TiZrHfN₃ [P6̄m2]; HSE06; density of electronic states g(E) within roughly 0.4 eV on either side of the Fermi level 0.212 states/eV per atom